Computed values

[vdW-DF2] Sc3Os3Ge2Si in P-62m (remark: doubtful: it includes the strain energy of another functional's geometry): E_form = -0.59 eV atom⁻¹
[PET-MAD-S 1.6 (machine-learned potential)] In5Ga2As3Bi4 in R3m: E_form = -0.14 eV atom⁻¹
[DFT (r2SCAN)] TiSiSb in P4/nmm: E_form = -0.48 eV atom⁻¹
[DFT-PBEsol] Ti2Si in P4/nmm: E_form = -0.69 eV atom⁻¹
[optB88-vdW] BaSrBiBr in R-3m: E_form = -1.59 eV atom⁻¹
[PET-MAD-S 1.6+D3(BJ) (machine-learned potential)] AuCuGa2Te2Se2 in C2: E_form = -0.35 eV atom⁻¹
[mBEEF] RbLiPdF6 in P312: E_form = -2.36 eV atom⁻¹
[optB86b-vdW] YZrPtPd in F-43m: E_form = -0.89 eV atom⁻¹
[DFT (r2SCAN)] Ba3Mg2Cu2As4 in P-3m1: E_form = -1.02 eV atom⁻¹
[r2SCAN+D3(BJ)] MgSnF6 in P312: E_form = -3.17 eV atom⁻¹
[DFT (r2SCAN)] SnGeSi4 in P3m1: E_form = 0.10 eV atom⁻¹
[r2SCAN+D3(BJ)] Mg2Cd3ZnO6 in C2: E_form = -1.71 eV atom⁻¹
[hybrid DFT (HSE06)] Ti2TaSi3 in P2/m: E_form = -0.41 eV atom⁻¹
[MS2] Al5Ge in Cmmm (remark: doubtful: it includes the strain energy of another functional's geometry): E_form = 0.05 eV atom⁻¹
[r2SCAN+D3(BJ)] Al2Ga2TeSSe4 in Pm: E_form = -0.77 eV atom⁻¹
[BLYP] Rb3AuI2 in Immm (remark: doubtful: it includes the strain energy of another functional's geometry): E_form = -1.31 eV atom⁻¹
[vdW-DF3-opt2] PdPtSi in F-43m: E_form = -0.64 eV atom⁻¹
[DFT (LDA)] Sr2IrRuFe2Si4 in C222 (remark: doubtful: it includes the strain energy of another functional's geometry): E_form = -0.64 eV atom⁻¹
[r2SCAN+rVV10] TaFeCoPb in F-43m: E_form = 0.25 eV atom⁻¹
[DFT-PBEsol] Ti2PtPdGa2 in P-6m2: E_form = -0.78 eV atom⁻¹
[PBEsol+D3] Ag2GaBTeSe3 in P1: E_form = -0.17 eV atom⁻¹
[hybrid DFT (HSE06)] SrRhZnAl2 in I4mm: E_form = -0.53 eV atom⁻¹
[HSE06+D3(BJ)] MgTaVO2F8 in Cm: E_form = -3.07 eV atom⁻¹
[DFT-PBEsol] RbCdYBr3Cl3 in P1: E_form = -1.79 eV atom⁻¹